| Compound | Symmetry | Case | Method | IP [eV] |
|---|---|---|---|---|
| MoSSe | Pmmn | sheet, 1 layer | HSE06+D3 | 5.99 |